Calculated properties

Ta substituting for Ru at the Σ3 (112)[11̄0] symmetric tilt grain boundary in CsCl-type RuAl, 1.15 at/nm² of solute
functional: r2SCAN
shortest Ta-Ru distance: 2.47 Å
shortest Ta-Al distance: 2.68 Å
Bader charge of the Ta solute: 0.88 e
expansion normal to the boundary, relative to the clean one: 0.03 Å

Ta at the Σ7 (0001) twist grain boundary in hcp Ru, substituting for Ru, 2.26 solute atoms per nm²
functional: r2SCAN
remark: the solute changed the boundary's structure
shortest Ta-Ru distance: 2.63 Å
Bader charge of the Ta solute: 1.38 e
expansion normal to the boundary, relative to the clean one: 0.07 Å